[PBE] In6PSb5 [P-3m1]: calculated bandgap energy = 0.00 eV
[PBEsol] SnO2 [Pbca], (010) facet, 14.5 Å thick film: calculated bandgap energy = 1.46 eV [experiment: SnO2 (P42/mnm): band gap = 3.5 eV (n-type electrode)]
[PBE] TeSe5 [P1] (remark: doubtful: it relaxed to a cell whose proportions differ from the given one's by over 8%): calculated bandgap energy = 0.76 eV
[PBE0@PBE] MgCdSe2 [I-42d], (110) surface, 12.7 Å film: calculated bandgap energy = 3.47 eV
[PBE] BaSrNF [R3m]: calculated bandgap energy = 1.62 eV
[PBEsol] BaZrFe4P4 [C2/m], (010) facet, 3.8 Å thick film (remark: doubtful): calculated bandgap energy = 0.00 eV
[revPBE] SiC3 [P-4m2]: calculated bandgap energy = 1.34 eV
[HSEsol] ScInN2 [P4/mmm], (110) facet, 9.1 Å thick film: calculated bandgap energy = 0.92 eV